Compound	Symmetry	Functional	Shear modulus G [GPa]	Modulus of elasticity in tension [GPa]
ordered MgTe0.08S0.92	Immm, orthorhombic	DFT-r2SCAN	45	111
ReGaSi (rhenium gallium silicide)	Fdd2, orthorhombic	DFT-r2SCAN	122	309